{"formula": "reaction of Si(OH)₃(OIn(OH)₂(H₂O)) with H₂O₂ in water to yield In(OH)₂(OOH)(H₂O) and Si(OH)₄", "case": "1 molar in pure water, molecules treated as undissociated, explicit solvent omitted", "xc": "ωB97M-V/C-PCM//B3LYP-D4", "remark": "checked against only a few measurements", "ΔG of reaction (25 °C) [kJ mol⁻¹]": 30.9}
{"formula": "reaction of Si(NH₂)₃(NHSi(OH)₃) with HF in water to yield Si(NH₂)₄ and SiF(OH)₃", "case": "1 molar in pure water, molecules treated as undissociated, explicit solvent omitted", "xc": "r2SCAN-D4/SMD//B3LYP-D4", "remark": "checked against only a few measurements; the continuum hydrates HF too weakly", "ΔG of reaction (25 °C) [kJ mol⁻¹]": -67.9}